## In4Se3S (P3m1), neutral Se vacancy (site 2 of 3), 32-atom cell, from the pure elements
PET-OMat-S+D3(BJ) (machine-learned potential) results
ΔE$_f$: 2.32 eV

## ordered W$_{0.5}$Mo$_{0.5}$Te$_2$ (#164), neutral Te-site vacancy (V$_\text{Te}$) (site 3 of 4), supercell size: 36 atoms, reference: pure elements
MACE-MPA-0 (machine-learned potential) results
remark: doubtful: it includes the strain energy of another functional's geometry
ΔE$_f$: 2.25 eV

## GeSi7 (R3), neutral Si-on-Ge antisite, 32-atom cell, Ge-rich
GGA-PBEsol results
ΔE$_f$: -0.18 eV

## ordered MoS$_{1.5}$Se$_{0.5}$ (#156), neutral S on the Mo site (S$_\text{Mo}$) (next to 6 S), supercell size: 24 atoms, reference: pure elements
PET-OMat-S (machine-learned potential) results
remark: doubtful: it includes the strain energy of another functional's geometry
ΔE$_f$: 6.40 eV